Crystal & System & Theory & Remark & Result \\
\hline
melt-quenched amorphous InGaZnO$_4$ (quench rate 270 K/ps) & O atom (bonded to 1 In, 1 Ga and 2 Zn; 3.63 Å from the defect) at an O vacancy (charge 0; the missing O was bonded to 1 In and 3 Zn; nearest metals In at 1.4 Å, Zn at 1.7 Å, Zn at 2.1 Å, Zn at 2.4 Å and Ga at 3.7 Å) & HSE06 on r²SCAN geometries & such values missed their lab check; a learned potential made the glass & NQCC C_Q for ¹⁷O -3.36 MHz \\
amorphous In-Ga-Zn oxide (In:Ga:Zn = 1:3:6) & O atom (bonded to 4 Zn; 3.78 Å from the defect) at interstitial H (charge -1; as H on metal; nearest metals Ga at 1.6 Å, Zn at 1.9 Å, Ga at 2.5 Å, Zn at 3.2 Å and Zn at 3.5 Å) & LAK on r²SCAN geometries & such values missed their lab check; a learned potential made the glass; usually not the lowest form at this charge & NQCC C_Q for ¹⁷O 0.71 MHz \\
amorphous Ga-Zn oxide (Ga:Zn = 1:2) & O atom (bonded to 2 Ga and 1 Zn; 2.91 Å from the defect) at an O vacancy holding one H (charge +1; as H on metal; the missing O was bonded to 2 Ga and 2 Zn; nearest metals Ga at 1.7 Å, Zn at 2.5 Å, Zn at 2.7 Å, Zn at 3.4 Å and Ga at 3.6 Å) & r²SCAN & such values missed their lab check; a learned potential made the glass; includes a lasting rearrangement of the glass & NQCC C_Q for ¹⁷O 5.20 MHz; asymmetry η$_Q$ of the quadrupole coupling tensor 0.45 \\
amorphous phase of In-Ga-Zn-O with 2:1:3 cation stoichiometry & O atom (bonded to 2 In and 2 Zn; 2.44 Å from the defect) at an O vacancy holding one H (charge +1; as H on metal; the missing O was bonded to 2 In and 2 Zn; nearest metals In at 1.9 Å, Zn at 1.9 Å, In at 2.4 Å, Zn at 2.4 Å and Zn at 3.7 Å) & LAK on r²SCAN geometries & such values missed their lab check; a learned potential made the glass & NQCC C_Q for ¹⁷O 2.32 MHz \\
amorphous phase of In-Ga-Zn-O with 4:1:1 cation stoichiometry & O atom (bonded to 2 In and 1 Ga; 3.69 Å from the defect) at interstitial H (charge -1; as a hydroxyl; nearest metals Ga at 2.5 Å, Zn at 2.7 Å, In at 2.7 Å, Zn at 3.1 Å and In at 3.2 Å) & HSE06 on r²SCAN geometries & such values missed their lab check; a learned potential made the glass; it may ionize in a larger cell; metals trap two of the electrons, and in HSE06 such forms are almost never as stable as charge +1 & NQCC C_Q for ¹⁷O 5.20 MHz \\
amorphous In-Ga-Zn oxide (In:Ga:Zn = 10:1:1) & O atom (bonded to 3 In and 1 Ga at 1.84 to 2.28 Å), defect-free, quenched sample 2 & r²SCAN & such values missed their lab check; a learned potential made the glass & NQCC C_Q for ¹⁷O 1.97 MHz; asymmetry η$_Q$ of the quadrupole coupling tensor 0.64 \\
amorphous phase of In-Ga-Zn-O with 1:1:4 cation stoichiometry & O atom (bonded to 2 In and 2 Zn; 2.80 Å from the defect) at an O vacancy (charge 0; the missing O was bonded to 1 Ga and 2 Zn; nearest metals Zn at 1.5 Å, Ga at 1.6 Å, Zn at 1.8 Å, Zn at 3.4 Å and In at 3.6 Å) & LAK on r²SCAN geometries & such values missed their lab check; a learned potential made the glass & NQCC C_Q for ¹⁷O 0.97 MHz \\
amorphous In-Ga oxide (In:Ga = 2:1) & O atom (bonded to 3 In; 3.73 Å from the defect) at an O vacancy holding two H (charge 0; as two H on metals; the missing O was bonded to 3 In and 1 Ga; nearest metals Ga at 1.9 Å, In at 2.2 Å, In at 2.3 Å, In at 2.5 Å and In at 3.4 Å) & r²SCAN & such values missed their lab check; a learned potential made the glass & NQCC C_Q for ¹⁷O -3.10 MHz; asymmetry η$_Q$ of the quadrupole coupling tensor 0.67 \\